First-principles data

When Se at the P position in tetragonal B2PN (P-4m2, no. 115) (on 1 of 8 sublattice sites) is calculated with DFT (PBEsol) (remark: doubtful), the total spin moment ms of the cell is 0.001 μB and the maximum spin magnetic moment on a single atom is 0.000 μB.
When a neutral Mo-site vacancy in 2H-molybdenum(IV) sulfide (P6_3/mmc, no. 194) (24-atom simulation cell, +2% equibiaxial strain parallel to (0001)) is calculated with DFT-LDA (remark: doubtful: the moment doesn't fit the electron count, so bands are partly filled on this k-mesh), the total spin moment ms of the cell is 1.74 μB and the maximum spin magnetic moment on a single atom is 0.224 μB.
When the neutral Sr self-interstitial in rock-salt strontia (periodic cell with 32 atoms) is calculated with rSCAN (remark: doubtful), the total spin moment ms of the cell is 0.302 μB and the maximum spin magnetic moment on a single atom is 0.017 μB.
We ran RPBE on neutral antisite Sb on the Ni sublattice (site 1 of 2) in rhombohedral SbNiO3 (R3, no. 146) (periodic cell with 40 atoms) and found that its total spin moment ms of the cell is 1 μB and its maximum spin magnetic moment on a single atom is 1.437 μB.
When Pb substituting for Al in alpha-LiAlO2 (R-3m) (under -0.75% of biaxial strain in the (0001) plane ({111} on the underlying cubic axes), 1 in 7) is calculated with AM05, the total spin moment ms of the cell is 1 μB and the maximum spin magnetic moment on a single atom is 0.154 μB.
When a neutral N vacancy (site 2 of 6) in GaAl2N3 (Cm) (36-atom cell) is calculated with DFT (PBEsol), the total spin moment ms of the cell is 1 μB and the maximum spin magnetic moment on a single atom is 0.051 μB.
When a neutral S-site vacancy (site 8 of 8) in monoclinic Sn3HfS8 (Cm, no. 8) (periodic cell with 24 atoms) is calculated with r2SCAN meta-GGA (remark: doubtful), the total spin moment ms of the cell is 0.222 μB and the maximum spin magnetic moment on a single atom is 0.021 μB.
When C at the N position (4-fold site) in monoclinic AlBN2 (Cm, no. 8) (on 1 of 16 sublattice sites) is calculated with LAK, the total spin moment ms of the cell is 1 μB and the maximum spin magnetic moment on a single atom is 0.378 μB.
When a neutral O-site vacancy (next to 4 Mg) in monoclinic Zn2CdMg2O5 (Cm, no. 8) (periodic cell with 30 atoms) is calculated with DFT (PBE) (remark: doubtful), the total spin moment ms of the cell is 0.141 μB and the maximum spin magnetic moment on a single atom is 0.007 μB.
When a neutral O-site vacancy (next to 2 Sc) in tetragonal TaScBa2O6 (P4/mmm, no. 123) (periodic cell with 30 atoms) is calculated with DFT (PBE) (remark: doubtful: the moment doesn't fit the electron count, so bands are partly filled on this k-mesh), the total spin moment ms of the cell is 1.042 μB and the maximum spin magnetic moment on a single atom is 0.081 μB.
We ran PBE+D3 on a neutral H-site vacancy in β-H2CdO2 (periodic cell with 30 atoms) and found that its total spin moment ms of the cell is 1 μB and its maximum spin magnetic moment on a single atom is 0.764 μB.
We ran PBE+D3(BJ) on Sn substituting for As (site 5 of 6) in InGa2As3 (P3m1) (1 in 18) (remark: doubtful: the moment doesn't fit the electron count, so bands are partly filled on this k-mesh) and found that its total spin moment ms of the cell is 0.691 μB and its maximum spin magnetic moment on a single atom is 0.076 μB.
When a neutral F-site vacancy in rhombohedral lanthanum oxide fluoride (periodic cell with 24 atoms) is calculated with r2SCAN meta-GGA, the total spin moment ms of the cell is 1 μB and the maximum spin magnetic moment on a single atom is 0.045 μB.
When As at the S position (next to 3 Cr) in hexagonal CrMoS4 (P-6m2, no. 187) (25% As doping) is calculated with rVV10, the total spin moment ms of the cell is 0.980 μB and the maximum spin magnetic moment on a single atom is 0.872 μB.
When a neutral Mo-site vacancy (next to 3 S and 3 Te) in a sheet of Mo4SeS3Te4 (periodic cell with 36 atoms) is calculated with DFT (PBEsol) (remark: doubtful: the moment doesn't fit the electron count, so bands are partly filled on this k-mesh), the total spin moment ms of the cell is 1.396 μB and the maximum spin magnetic moment on a single atom is 0.071 μB.
When a neutral O-site vacancy (site 2 of 5) in tetragonal SnZr3Ba4O12 (P4/mmm, no. 123) (periodic cell with 40 atoms) is calculated with DFT-LDA (remark: doubtful), the total spin moment ms of the cell is 0.277 μB and the maximum spin magnetic moment on a single atom is 0.057 μB.